## ordered In₀.₂₅Al₀.₇₅N (space group R3m, no. 160), gallium incorporated on the aluminum sublattice (site 1 of 3), substitution level 1/12
DFT (r2SCAN) results
cell length a: 3.197 Å
c: 31.73 Å
mean distance between the dopant and its 4 nearest neighbours: 1.968 Å
relative change in mean atomic volume: 0.520 %

## TiSn₃SSe₇ (space group Pm, no. 6), arsenic incorporated on the selenium sublattice (site 3 of 7), substitution level 1/14
r²SCAN+D3(BJ) results
cell length a: 6.521 Å
b: 3.728 Å
c: 12.24 Å
mean distance between the dopant and its 3 nearest neighbours: 2.714 Å
relative change in mean atomic volume: -0.692 %

## Ca2Ag4Zn3Al (space group C222), Cd substituting for Zn (8-fold site), 1 in 9
DFT (r2SCAN) results
cell length a: 5.935 Å
b: 5.974 Å
c: 11.56 Å
mean distance between the dopant and its 8 nearest neighbours: 2.881 Å
relative change in mean atomic volume: 1.315 %

## Ta₃WC₄ (space group C2/m, no. 12)
DFT (r2SCAN) results
cell length a: 5.436 Å
b: 3.139 Å
c: 10.39 Å
mass density: 14.73 g/cm^3
mean nearest-neighbour distance: 2.211 Å
mean Ta–neighbor distance (6 nearest neighbors): 2.225 Å

## FePt₂Ni (space group P4mm, no. 99), zinc incorporated on the iron sublattice, substitution level 1/8
DFT (r2SCAN) results
remark: doubtful: the cells may differ in a second way, such as a distortion that only some of them made, so their differences needn't come from the stated change
cell length a: 2.752 Å
c: 7.119 Å
mean distance between the dopant and its 12 nearest neighbours: 2.631 Å

## ilmenite-type zinc metasilicate (space group R-3, no. 148), nickel incorporated on the zinc sublattice, substitution level 1/8
DFT (r2SCAN) results
cell length a: 4.743 Å
c: 13.75 Å
mean distance between the dopant and its 3 nearest neighbours: 2.012 Å
relative change in mean atomic volume: -0.401 %

## Mg4Pd5Sn6 (space group Cm), Al substituting for Mg (site 3 of 4), 1 in 12
DFT (r2SCAN) results
cell length a: 7.733 Å
b: 4.467 Å
c: 18.47 Å
mean distance between the dopant and its 4 nearest neighbours: 2.606 Å
relative change in mean atomic volume: -0.440 %

## zeta′-Au₅Sn, sodium incorporated on the tin sublattice, substitution level 1/4
DFT (r2SCAN) results
cell length a: 5.106 Å
c: 14.54 Å
mean distance between the dopant and its 12 nearest neighbours: 2.941 Å
relative change in mean atomic volume: -0.739 %

## Mg₅Pd₂Cu (space group Pbam, no. 55)
DFT (r2SCAN) results
cell length a: 5.605 Å
b: 10.90 Å
c: 4.422 Å

## rhombohedral barium bismuth oxide (space group R-3, no. 148), phosphorus incorporated on the oxygen sublattice, substitution level 1/18
DFT (r2SCAN) results
cell length a: 6.242 Å
c: 15.27 Å
mean distance between the dopant and its 2 nearest neighbours: 2.563 Å
relative change in mean atomic volume: 3.401 %

## NiGa₅ (space group I4/mcm, no. 140), manganese incorporated on the nickel sublattice, substitution level 1/4
DFT (r2SCAN) results
cell length a: 6.352 Å
c: 9.411 Å
mean distance between the dopant and its 10 nearest neighbours: 2.530 Å
relative change in mean atomic volume: 0.577 %

## magnesium metasilicate post-perovskite (space group Cmcm, no. 63), chromium incorporated on the magnesium sublattice, substitution level 1/12
hybrid DFT (HSE06) results
cell length a: 2.680 Å
b: 9.116 Å
c: 6.665 Å
mean distance between the dopant and its 8 nearest neighbours: 2.222 Å
relative change in mean atomic volume: 0.659 %